r2SCAN with semicore states predicts that an O atom (bonded to 4 Zn at 1.92 to 2.07 Å) in a-InZnO (In:Zn = 1:3) (defect-free, quenched sample 7) (remark: such values missed their lab check; a learned potential made the glass; the sign means little, as η is near 1) has an electric quadrupole coupling constant C_Q of the O-17 nucleus of -2.11 MHz. r2SCAN gives an O atom (bonded to 4 In; 3.52 Å from the defect) at interstitial H (charge +1; as a hydroxyl; nearest metals Ga at 2.4 Å, In at 2.6 Å, In at 2.8 Å, In at 2.9 Å and Zn at 3.2 Å) in amorphous In-Ga-Zn oxide (In:Ga:Zn = 10:1:1) (remark: such values missed their lab check; a learned potential made the glass; includes a lasting rearrangement of the glass) an electric quadrupole coupling constant C_Q of the O-17 nucleus of 3.47 MHz and a η (EFG) of 0.19. LAK on r2SCAN geometries gives an O atom (bonded to 3 In; 3.53 Å from the defect) at an O vacancy holding one H (charge -1; as H on metal; the missing O was bonded to 2 In, 1 Ga and 1 Zn; nearest metals In at 1.7 Å, Ga at 1.8 Å, Zn at 2.3 Å, In at 2.5 Å and Zn at 3.8 Å) in amorphous 4:1:1 indium-gallium-zinc oxide (remark: such values missed their lab check; a learned potential made the glass; metals trap two of the electrons, and in HSE06 such forms are almost never as stable as charge +1) an electric quadrupole coupling constant C_Q of the O-17 nucleus of 3.79 MHz. r2SCAN with semicore states gives an O atom (bonded to 3 Ga at 1.86 to 1.91 Å) in a-InGaO (In:Ga = 1:1) (defect-free, quenched sample 8) (remark: such values missed their lab check; a learned potential made the glass) an electric quadrupole coupling constant C_Q of the O-17 nucleus of 6.50 MHz.